DFT results

Formula  Case  Theory  q(B) from Bader partitioning, first atomic layer [e]  Bader atomic charge of B in layer 2 [e]  Third-layer B Bader charge [e]  q_Bader(B), fourth atomic layer [e]  QTAIM charge of the B atom in the fifth atomic layer [e]
clean AlN(11-20) surface  neutral B atom on Al's site, 1.07 nm² slab cell  r2SCAN+rVV10  2.26  2.21  2.18  2.19  2.18